Computed values

crystal; space group; system; method; remark; conduction band minimum below the vacuum level [eV]; measured
monoclinic InGa5Te6; Cm; sheet, 1-layer slab; PBE+D3(BJ); -; 3.59; -
t-HfO2(100) slab; -; 5.4 Å thick layer; HSE06@PBE; -; 1.72; HfO2 (phase not stated): electron affinity = 2.7 eV
orthorhombic Cd5S2Se2Te(100) slab; Imm2; 6.4 Å thick layer; r2SCAN; -; 3.85; -
monoclinic TaNO(100) slab; C2/m; 12.4 Å thick layer; PBEsol; -; 4.74; -
monoclinic Bi4InSbTe9; Cm; sheet, 2 monolayers; HSE06+D3(BJ); doubtful; 4.71; -
hexagonal ordered In0.5Ga0.5Se; P6_3mc; sheet, 2 monolayers; HSE06@PBE; doubtful; 4.43; -
monoclinic GeSi2C2Sn(010) slab; Cm; 3.5 Å thick layer; PBEsol; -; 3.73; -
rhombohedral Sb2STe2; R3m; sheet, 2 monolayers; r²SCAN+D3(BJ); doubtful; 3.84; -